Simulation summary

PBEsol gives TaBiV2O10 [#75] (in the unit cell of TaNbV2O10) a mean NN distance of 1.770 Å and a ⟨d⟩ from the Bi site to its 6 NNs of 2.073 Å. PBEsol predicts that zinc-blende GaP [F-43m] (on the lattice of AlP) has a mean NN distance of 2.369 Å and a ⟨d⟩ from the Ga site to its 4 NNs of 2.369 Å. PBE predicts that YNbO2Se2 [P-4m2] (on the lattice of YNbO2S2) has a mean NN distance of 2.354 Å and a ⟨d⟩ from the Se site to its 2 NNs of 2.362 Å. PBEsol predicts that In2CTe [#160] (+1.5% biaxial strain parallel to (0001), zero out-of-plane strain) has a mean NN distance of 2.376 Å, a minimum distance from In to its nearest neighbors of 2.178 Å and a longest In–X distance (X = first-shell neighbor) of 2.337 Å. PBEsol predicts that Sc2PbSnO6 [#146] (shear strain of +4.5% between the [1-100] and [11-20] directions) has a mean NN distance of 2.091 Å, a minimum distance from Sc to its nearest neighbors of 2.024 Å and a longest Sc–X distance (X = first-shell neighbor) of 2.264 Å. PBE predicts that MgBNi3 [Pm-3m] (on the lattice of MgCNi3) has a mean NN distance of 2.068 Å and a ⟨d⟩ from the B site to its 6 NNs of 1.910 Å. PBEsol gives YInGa2O6 [P-3m1] (on the lattice of ScInGa2O6) a mean NN distance of 1.968 Å and a ⟨d⟩ from the Y site to its 6 NNs of 2.196 Å. PBEsol gives TiNbSi2 [#71] (+1% biaxial strain parallel to (001), zero out-of-plane strain) a mean NN distance of 2.578 Å, a minimum distance from Si to its nearest neighbors of 2.566 Å and a longest Si–X distance (X = first-shell neighbor) of 2.959 Å. PBEsol gives a free-standing 2D crystal of SnMoSe3S a mean NN distance of 2.494 Å, an out-of-plane distance between the outermost atoms of 3.380 Å, a unit-cell parameter a of 3.357 Å, a cell length b of 6.480 Å and a ⟨d⟩ from the Sn site to its 6 NNs of 2.745 Å. PBE gives SrZnSi3 [#107] (in the unit cell of SrAuSi3) a mean NN distance of 2.680 Å and a ⟨d⟩ from the Zn site to its 5 NNs of 2.561 Å. PBEsol predicts that β-Lu2Si2O7 (+2% biaxial strain parallel to (010), zero out-of-plane strain) has a mean NN distance of 1.755 Å, a minimum distance from Si to its nearest neighbors of 1.649 Å and a longest Si–X distance (X = first-shell neighbor) of 1.654 Å. r2SCAN predicts that SiO2 [P6222] (+2.4% biaxial strain in the (10-10) plane, other dimensions held) has a mean NN distance of 1.627 Å, a minimum distance from O to its nearest neighbors of 1.626 Å and a longest O–X distance (X = first-shell neighbor) of 1.631 Å. PBE gives ordered Ge0.5Si0.5C [#186] (in the unit cell of SnSiC2) a mean NN distance of 2.017 Å and a ⟨d⟩ from the Ge site to its 4 NNs of 2.089 Å. PBE gives La2YLuO6 [P3m1] (+1% uniaxial strain along [0001], other dimensions held) a mean NN distance of 2.320 Å, a minimum distance from O to its nearest neighbors of 2.188 Å and a longest O–X distance (X = first-shell neighbor) of 3.139 Å. PBEsol predicts that TiMoN2 [#174] (uniaxial strain ∥ [1-100]: -1.5%, transverse dimensions constant) has a mean NN distance of 1.996 Å, a minimum distance from Mo to its nearest neighbors of 1.955 Å and a longest Mo–X distance (X = first-shell neighbor) of 2.088 Å. PBE gives a sheet of MoSeS a mean NN distance of 2.453 Å, an out-of-plane distance between the outermost atoms of 3.443 Å, a unit-cell parameter a of 5.623 Å and a ⟨d⟩ from the Mo site to its 6 NNs of 2.477 Å. PBE+D3(BJ) gives MoSnS3Se [#156] (in the unit cell of MoReS3Se) a mean NN distance of 2.496 Å and a ⟨d⟩ from the Sn site to its 6 NNs of 2.608 Å. PBEsol gives TiV [#141] (in the unit cell of TiNb) a mean NN distance of 2.803 Å and a ⟨d⟩ from the V site to its 8 NNs of 2.803 Å. PBE gives Sn3GeSi2N8 [#6] (uniaxial strain ∥ [010]: +1.5%, transverse dimensions constant) a mean NN distance of 1.861 Å, a minimum distance from N to its nearest neighbors of 1.734 Å and a longest N–X distance (X = first-shell neighbor) of 2.086 Å. PBEsol predicts that HfN [#194] (uniaxial strain ∥ [0001]: +2.4%, transverse dimensions constant) has a mean NN distance of 2.276 Å, a minimum distance from N to its nearest neighbors of 2.276 Å and a longest N–X distance (X = first-shell neighbor) of 2.276 Å. PBE gives BaCaHfTiO6 [#216] (in the unit cell of BaSrHfTiO6) a mean NN distance of 2.179 Å and a ⟨d⟩ from the Ca site to its 12 NNs of 2.884 Å. PBEsol gives InGaScAlO6 [#8] (uniaxial strain ∥ [010]: +3%, transverse dimensions constant) a mean NN distance of 1.929 Å, a minimum distance from O to its nearest neighbors of 1.819 Å and a longest O–X distance (X = first-shell neighbor) of 2.111 Å. PBE predicts that CaCdCo4O8 [F-43m] (+2% biaxial strain in the (001) plane, other dimensions held) has a mean NN distance of 1.995 Å, a minimum distance from Co to its nearest neighbors of 1.954 Å and a longest Co–X distance (X = first-shell neighbor) of 1.991 Å. r2SCAN gives Zr3SiO8 [#71] (in the unit cell of Sn3SiO8) a mean NN distance of 1.886 Å and a ⟨d⟩ from the Zr site to its 6 NNs of 2.069 Å. PBE+D3(BJ) predicts that Hf2ZrS5Te [#156] (+2.4% biaxial strain parallel to (0001), zero out-of-plane strain) has a mean NN distance of 2.596 Å, a minimum distance from S to its nearest neighbors of 2.522 Å and a longest S–X distance (X = first-shell neighbor) of 2.585 Å. PBE gives InAl4AsSb4 [#160] (in the unit cell of InGa4AsSb4) a mean NN distance of 2.655 Å and a ⟨d⟩ from the Al site to its 4 NNs of 2.669 Å. PBEsol predicts that Hg2ZnN2 [#139] (in the unit cell of Cd2ZnN2) has a mean NN distance of 2.062 Å and a ⟨d⟩ from the Hg site to its 5 NNs of 2.422 Å. PBE predicts that a free-standing 2D crystal of Bi3SbS3Te3 (in-plane εxx = εyy = +1%) has a mean NN distance of 2.931 Å, an out-of-plane distance between the outermost atoms of 7.131 Å, a minimum distance from Te to its nearest neighbors of 3.007 Å and a longest Te–X distance (X = first-shell neighbor) of 3.070 Å. PBEsol predicts that La2FeAlO6 [#148] (uniaxial strain ∥ [1-100]: +2.4%, transverse dimensions constant) (remark: doubtful: the cells may be in different spin or electronic states, so their differences needn't come from the stated change) has a mean NN distance of 2.026 Å, a minimum distance from O to its nearest neighbors of 1.907 Å and a longest O–X distance (X = first-shell neighbor) of 2.039 Å. PBE gives Sn2CSi [#160] (+1% biaxial strain parallel to (0001), zero out-of-plane strain) a mean NN distance of 2.182 Å, a minimum distance from Si to its nearest neighbors of 1.899 Å and a longest Si–X distance (X = first-shell neighbor) of 1.899 Å. PBEsol predicts that ordered Cd0.5Zn0.5S [#187] (in the unit cell of HgZnS2) has a mean NN distance of 2.407 Å and a ⟨d⟩ from the Cd site to its 3 NNs of 2.407 Å. PBE gives LaNbO4 [Cmmm] (on the lattice of ErNbO4) a mean NN distance of 2.000 Å and a ⟨d⟩ from the La site to its 6 NNs of 2.291 Å.